Crystal, Space group, Functional, Result
In3AlSb4, Pmm2, HSE06, energy of formation -0.24 eV/atom
CsAuTe2Se, C2/c, r2SCAN, mean distance from Se to its 2 nearest neighbours 2.624 Å; mean distance from Te to its 2 nearest neighbours 2.615 Å